DFT results

- AlN in R3m, neutral Al vacancy (site 1 of 5), 70-atom cell, N-rich: GGA-PBEsol formation energy 6.72 eV
- Ti6RuAlC4 in P-6m2, neutral carbon monovacancy (site 2 of 2), relative to the pure elements, supercell of 48 atoms: r2SCAN+rVV10 formation energy 2.04 eV
- Ge6SSe2Te3 in P1, neutral selenium-on-germanium antisite defect (next to 1 S, 4 Se and 1 Te), relative to the pure elements, supercell of 24 atoms: HSE (remark: doubtful: it includes the strain energy of another functional's geometry) formation energy 1.56 eV
- In3Al2N3As2 in Cm, neutral In vacancy (site 1 of 3), 30-atom cell, from the pure elements: PET-MAD-S 1.6 (machine-learned potential) formation energy 1.60 eV
- Pb2Se5 in P1, neutral Pb interstitial, 35-atom cell, Pb-rich: DFT-LDA (remark: doubtful: it includes the strain energy of another functional's geometry) formation energy -1.03 eV
- La8Ge3AsTe4 in R-3m, neutral tellurium monovacancy (site 2 of 2), relative to the pure elements, supercell of 32 atoms: r2SCAN+rVV10 formation energy 4.67 eV
- TaNb7As3P5 in C2, neutral arsenic monovacancy (next to 4 Nb and 2 Ta), relative to the pure elements, supercell of 32 atoms: GGA-PBEsol formation energy 3.97 eV
- Pb2Cd2S3Te in Pm, neutral cadmium monovacancy (next to 3 S and 1 Te), relative to the pure elements, supercell of 32 atoms: r2SCAN+rVV10 (remark: doubtful) formation energy 2.41 eV
- PdAg8 in I4/mmm, neutral silver monovacancy (next to 10 Ag and 2 Pd), 27-atom supercell, Pd-rich conditions: r2SCAN+rVV10 formation energy 1.14 eV
- LaCoNi in P-6m2, neutral interstitial hydrogen, relative to the pure elements, supercell of 24 atoms: vdW-DF2 (remark: doubtful: it includes the strain energy of another functional's geometry) formation energy 0.14 eV
- Cd4Hg2Se3Te3 in P3m1, neutral native tellurium interstitial, relative to the pure elements, supercell of 36 atoms: HSE (remark: doubtful: it includes the strain energy of another functional's geometry) formation energy 1.93 eV
- CaMgIn in P31m, neutral calcium-on-magnesium antisite defect, relative to the pure elements, supercell of 27 atoms: HSE (remark: doubtful: it includes the strain energy of another functional's geometry) formation energy 0.23 eV
- Ti2Nb3Ta2C7 in Cm, neutral C vacancy (site 3 of 7), 42-atom cell, from the pure elements: r²SCAN formation energy 0.56 eV
- Pb6SnS7 in Immm, neutral lead monovacancy (site 3 of 3), relative to the pure elements, supercell of 28 atoms: r²SCAN formation energy 1.72 eV
- Mo2NiAl9 in P1, neutral aluminum-on-molybdenum antisite defect (next to 9 Al and 3 Ni), relative to the pure elements, supercell of 36 atoms: GGA-PBEsol formation energy -0.17 eV
- SnSiGe2 in Pmc21, neutral germanium-on-silicon antisite defect (site 2 of 2), relative to the pure elements, supercell of 32 atoms: GAM (remark: doubtful: it includes the strain energy of another functional's geometry) formation energy -0.13 eV
- Ca3YAl8 in P3m1, neutral interstitial boron, relative to the pure elements, supercell of 36 atoms: AM05 (remark: doubtful: it includes the strain energy of another functional's geometry) formation energy 1.62 eV
- RuRh2Ga3 in P-3m1, neutral ruthenium monovacancy, relative to the pure elements, supercell of 36 atoms: HSE (remark: doubtful: it includes the strain energy of another functional's geometry) formation energy 1.07 eV
- Ba6PtAu2P in R3, neutral Au vacancy (site 2 of 2), 40-atom cell, from the pure elements: GGA-PBEsol formation energy 1.05 eV
- Pt4Ag5 in I4/mmm, neutral platinum monovacancy, 27-atom supercell, Ag-rich conditions: GGA-PBEsol formation energy 1.08 eV
- SnGe4Si9 in R3m, neutral interstitial hydrogen, relative to the pure elements, supercell of 42 atoms: HSE (remark: doubtful: it includes the strain energy of another functional's geometry) formation energy 1.61 eV
- zirconium disulfide in C2/m, neutral sulfur monovacancy (site 2 of 3), 36-atom supercell, S-rich conditions: r2SCAN-L (remark: doubtful: it includes the strain energy of another functional's geometry) formation energy 3.33 eV
- TiSnS2Se2 in P3m1, neutral sulfur monovacancy (site 3 of 4), relative to the pure elements, supercell of 48 atoms: r2SCAN+D3(BJ) formation energy 2.55 eV
- Ti2Ta5 in I4/mmm, neutral interstitial carbon, 35-atom supercell, Ta-rich conditions: HSE (remark: doubtful: it includes the strain energy of another functional's geometry) formation energy -1.01 eV